OH-terminated α-cristobalite SiO2(101), 4.9 single SiOH/nm², reaction O-H* + VCp2 → O-V(C5H5)* + CpH (first ligand exchange), surface supercell of 1.63 nm² by rev-vdW-DF2//r2SCAN+rVV10 (remark: not checked against measurements; a second program differs on some of this step's energies) → net reaction energy including product desorption, from separated reactants to separated products 0.90 eV, reaction energy ΔE, separated reactants → adsorbed products (before desorption) -0.36 eV, desorption energy of the volatile product 1.26 eV
reaction IrF* → Ir* + F* on Si-terminated IrSi(011) (axes b < a < c) precovered with 5.1 F per nm², A = 1.57 nm² by rev-vdW-DF2 (remark: this method puts whole depositions too far uphill; the surface itself rearranges; the layer rearranges into a higher form than its reference, and a lower one may exist; an adsorbed state may be short-lived) → reaction energy at infinite separation of the adsorbed species 0.16 eV
pristine GaP(110) surface, etch step (*P)2(*PH)GaBr → the surface without it + GaBr(g) (GaBr leaving; once the site has reacted with 1 HBr), cell area 1.25 nm² by RPBE//r2SCAN+rVV10 (remark: not checked against measurements; it's only for a move to another site) → reaction energy with the products still adsorbed 1.33 eV
CO2* dissociating to CO* + O* on Al/Cu-terminated θ-CuAl2(101) by optB88-vdW//rev-vdW-DF2 (remark: not checked against measurements) → reaction energy at infinite separation of the adsorbed species -0.97 eV
SiH2I2* dissociation to SiH2I* and I* on the Co/Si-terminated CoSi(100) surface at a preadsorbed PF3 coverage of 4.3 nm⁻², A = 1.17 nm² by optB88-vdW//rev-vdW-DF2 (remark: not checked against measurements) → reaction energy at infinite separation of the adsorbed species -0.68 eV
reaction Al(CH3)* → Al* + CH3* on Al-terminated γ-TiAl(110) precovered with 15.3 Al per nm², A = 1.37 nm² by rev-vdW-DF2 (remark: this method puts whole depositions too far uphill) → reaction energy at infinite separation of the adsorbed species -0.04 eV
Ir(111) whose terrace holds 8.8 O atoms per nm², etch step *IrO2 + *O → IrO3(g) (the Ir is an adatom, and takes O from the terrace), cell area 1.02 nm² by RPBE//r2SCAN+rVV10 (remark: not checked against measurements; its electronic state is in doubt; the open-shell product is less sure) → ΔE to the separated products 0.30 eV, energy to desorb the gaseous product 0.68 eV, desorption energy of the gaseous product relative to its most stable adsorbed state found 1.00 eV
the reaction Ni(tmeda)Cl2* + Si* → Ni(tmeda)Cl* + SiCl* on Ni/Si-terminated NiSi(010) (axes b < a < c), tmeda: tetramethylethylenediamine by rev-vdW-DF2 (remark: this method puts whole depositions too far uphill) → reaction energy at infinite separation of the adsorbed species -0.73 eV
elementary step Hf(CH3)2* + H* → Hf(CH3)* + CH4* on Hf/N-terminated HfN(100) by optB88-vdW//rev-vdW-DF2 (remark: this method puts whole depositions too far uphill) → reaction energy at infinite separation of the adsorbed species 1.16 eV
reaction Co(CH3N(CH3)CH2CHN(CH3)CH3)Cl* → CoCl* + CH3N(CH3)CH2CHN(CH3)CH3* on Co(0001) by RPBE//rev-vdW-DF2 (remark: this method puts whole depositions too far uphill) → reaction energy at infinite separation of the adsorbed species -0.01 eV
the reaction CH3NCH* → CH2NCH* + H* on Al/Cu-terminated η2-CuAl(001) (axes b < c < a) by rev-vdW-DF2 (remark: not checked against measurements) → reaction energy at infinite separation of the adsorbed species 0.38 eV
iodine-assisted abstraction CH3OH* + I* → CH3O* + HI* on Mo(321) precovered with 5.4 I per nm², A = 1.11 nm² by optB88-vdW//rev-vdW-DF2 (remark: not checked against measurements) → reaction energy at infinite separation of the adsorbed species 0.19 eV
hydroxylated monoclinic ZrO2(-111), with 4.5 bridging OH per nm², reaction O-H* + O-Zr(NEt2)3* → (O)2Zr(NEt2)2* + HNEt2 (later ligand exchange; following O-H* + Zr(NEt2)4 → O-Zr(NEt2)3* + HNEt2; the grafted Zr is bonded to two O of the surface), 1.33 nm² cell by HSE06-D3(BJ)//r2SCAN+rVV10 (remark: not checked against measurements) → ΔE_rxn to the separated products at the best site found 0.68 eV, surface reaction energy before desorption of the gaseous product 0.72 eV
Si(100)-(2×1), with one H on each dimer atom, etch step (*Si)2(*SiH)SiF + HF(g) + H2O(g) → (*Si)(*SiH)SiF2 + *SiH + H2O(g) (HF breaking the Si-Si back bond, with H2O as the proton's relay; doped with As; As in place of a subsurface Si, two bonds from the site), 1.18 nm² cell by RPBE//r2SCAN+rVV10 (remark: not checked against measurements; a state is metallic, and so sensitive to the k-mesh; for very heavy doping, and the dopant's effect is uncertain by about 0.1 eV) → reaction energy ΔEr (free reactants → free products) -0.25 eV, energy of the adsorbed products relative to the separated reactants -0.24 eV, E_des of the gaseous product -0.01 eV
dissociation of adsorbed CH2C(O)CHC(O)O into adsorbed CH2C(O)CHCO and O on Rh(100) by r2SCAN+rVV10//rev-vdW-DF2 (remark: not checked against measurements) → reaction energy at infinite separation of the adsorbed species -0.18 eV
a-SiC:H (42 at.% H, Si40C44H60), reaction Si-Si + H2S → Si-SH + H-Si of one molecule with one Si-Si bond, at one representative 2.47 Å bond, attacked Si coordinated to 3 C and 1 Si, leaving Si coordinated to 3 C and 1 Si at 101°, 110° and 119° to that bond by rev-vdW-DF2 on r2SCAN+rVV10 geometries (remark: the same calculation in r2SCAN+rVV10 missed its lab check on reaction energies; the glass is a bond-switching model) → energy change on reaction, starting from the free gas and the gas-free glass (negative when favoured) 0.54 eV
4H-SiC(0001):H (1 H per top Si), etch step (*C)3Si• + Cl2(g) → (*C)3SiCl + Cl(g) (the dangling bond taking Cl from Cl2), in-plane cell area of 0.98 nm² by HSE06-D3(BJ)//r2SCAN+rVV10 with a CCSD(T) cluster correction (remark: not checked against measurements; its electronic state is in doubt; on the hexagonally stacked one of this polytype's two terraces; without the halogen atom's spin-orbit coupling) → energy of the adsorbed products relative to the separated reactants -2.64 eV
formation of cyclo[CH2CH2CHCHCH]* and H* from cyclo[CH2CH2CH2CHCH]* on the Pt(111) facet by r2SCAN+rVV10//rev-vdW-DF2 (remark: not checked against measurements) → reaction energy at infinite separation of the adsorbed species -0.31 eV
reaction MeCpH* → (MeCp)* + H* on Al-terminated D023-ZrAl3(110), MeCpH: 1-methylcyclopentadiene by r2SCAN+rVV10//rev-vdW-DF2 (remark: not checked against measurements) → reaction energy at infinite separation of the adsorbed species -0.39 eV
carbon-depositing step CNH* → NH* + C* on mixed silicon/titanium-terminated Ti5Si3(0001) by rev-vdW-DF2 (remark: not checked against measurements; the program warned about an electronic state; an adsorbed atom has sunk below the surface) → reaction energy at infinite separation of the adsorbed species -3.31 eV
the reaction AlH(CH3)2* → Al(CH3)2* + H* on Al-terminated RuAl(100) precovered with 2.5 Me-amd per nm², 1.61 nm² cell, Me-amd: N,N'-dimethylacetamidinate by r2SCAN+rVV10//rev-vdW-DF2 (remark: this method puts whole depositions too far uphill) → reaction energy at infinite separation of the adsorbed species 0.66 eV
conversion of Ta(CH3O)4(NH3)* to Ta(CH3OH)(CH3O)3(NH2)* on N-terminated ε-TaN(10-11) by r2SCAN+rVV10//rev-vdW-DF2 (remark: this method puts whole depositions too far uphill) → reaction energy at infinite separation of the adsorbed species 0.48 eV
SiHCl3* → SiHCl2* + Cl* on Mo3Si(110), Si-terminated, 3.0 CO nm⁻² precoverage, A = 1.35 nm² by r2SCAN+rVV10//rev-vdW-DF2 (remark: not checked against measurements) → reaction energy at infinite separation of the adsorbed species -0.88 eV
vitreous LaAlO3, reaction La-O + HCl → La-Cl + H-O of one molecule with one La-O bond, site picked for a low product: 2.6 Å bond, attacked La coordinated by 7 O, leaving O coordinated by 4 La at 97°, 113°, 126° to the bond by rev-vdW-DF2 on r2SCAN+rVV10 geometries (remark: the same calculation in r2SCAN+rVV10 missed its lab check on reaction energies; a learned potential made the glass; other bonds change too; the search is unsure in glasses with a metal; the molecule falls apart with no barrier) → energy change on reaction, starting from the free gas and the gas-free glass (negative when favoured) -1.36 eV
bare In0.5Ga0.5As(110), etch step Cl2(g) → Cl (on 1 As) + Cl (on 1 Ga) (Cl2 breaking its Cl-Cl bond), 1.46 nm² cell by r2SCAN+rVV10 (remark: not checked against measurements; the alloy is an ordered stand-in) → energy change on forming the product from the separated reactants -2.89 eV
dissociation of adsorbed HCOOH into adsorbed HCO and OH on Ru(0001) with 1.3 cyclopentadienyl (Cp) per nm² already adsorbed, A = 1.59 nm² by r2SCAN+rVV10//rev-vdW-DF2 (remark: not checked against measurements; an adsorbed state may be short-lived) → reaction energy at infinite separation of the adsorbed species -0.63 eV
reaction TiCpCl3* + H* → TiCpCl2* + HCl* on Si-terminated TiSi(210) (axes b < c < a) by rev-vdW-DF2 (remark: this method puts whole depositions too far uphill) → reaction energy at infinite separation of the adsorbed species 0.72 eV
bare wurtzite ZnO(10-10), reaction Ta(NMe2)5 → Ta(NMe2)4* + NMe2* (dissociative adsorption), 1.34 nm² cell by HSE06-D3(BJ)//r2SCAN+rVV10 (remark: not checked against measurements; a structure isn't fully relaxed; charge probably enters the slab's conduction band, so it's sensitive to the k-mesh and method) → reaction energy at the most stable site found, from separated reactants to product -2.96 eV
hydroxylated rutile SnO2(110), with 4.7 terminal OH and 4.7 bridging OH per nm², reaction O-H* + Sn(hmds)2 → O-Sn(hmds)* + SiMe3(NHSiMe3) (first ligand exchange; hmds = bis(trimethylsilyl)amido), 1.29 nm² cell by RPBE//r2SCAN+rVV10 (remark: not checked against measurements; other bonds change too; sensitive to the slab's thickness) → net reaction energy including product desorption, from separated reactants to separated products -0.01 eV, reaction energy ΔE, separated reactants → adsorbed products (before desorption) 0.97 eV, desorption energy of the volatile product -0.98 eV
(2×1) Si0.5Ge0.5(100) with one hydrogen atom chemisorbed on each atom of the surface dimers, etch step (*Si)SiH3 + *Ge-H → *Si-*Ge + SiH4(g) (SiH4 leaving, with a neighbour's H; once the site has reacted with 2 H2), site: Si, initial bonds (Å): H 1.48, H 1.49, H 1.49, Si 2.35, bond broken: 2.35 Å, cell area: 1.22 nm² by HSE06-D3(BJ)//r2SCAN+rVV10 (remark: not checked against measurements; may include the relief of strain in an etched pit; one random arrangement of the alloy) → energy change to the adsorbed products prior to desorption 1.84 eV
the reaction Co(CH3C(O)CC(CH3)O)(acac)* → Co(acac)* + CH3C(O)CC(CH3)O* on Co/Si-terminated CoSi2(110), acac: acetylacetonate by optB88-vdW//rev-vdW-DF2 (remark: this method puts whole depositions too far uphill; the surface itself rearranges) → reaction energy at infinite separation of the adsorbed species -1.91 eV
organosilicate glass (SiCOH) with CH3/Si = 1/3 (Si30C10O55H30 model), reaction Si-CH3 + H2S → Si-SH + CH4 of one molecule with one Si-CH3 bond, on average for 3 bonds taken as representative by r2SCAN+rVV10 (remark: this method missed its lab check on reaction energies; the glass is a bond-switching model) → energy change on reaction (starting from the free gas and the empty glass, by-product lost to the gas phase, negative if energetically favoured) -0.62 eV